Simulation summary

tetragonal dimanganese antimonide in #129, +3% uniaxial strain along [001], other dimensions held / r2SCAN meta-GGA / density of states N(E) averaged over approximately E_F ± 0.4 eV 0.598 states/eV per atom / maximum local spin moment 3.859 μ_B [lab value: unstrained Mn2Sb (Cu2Sb type, P4/nmm): ordered moment 3.87 μB (for Mn, site M(II))]